First-principles data

monoclinic LiO (C2/m, No. 12), at p = 1.5 GPa | HSE06+BSE | binding energy of the lowest direct exciton: 2.801 eV | energy of the lowest bright exciton: 4.357 eV
rhombohedral Ga2Al2BAs5 (R3m, No. 160) | HSE06 hybrid DFT | formation energy: -0.3 eV per atom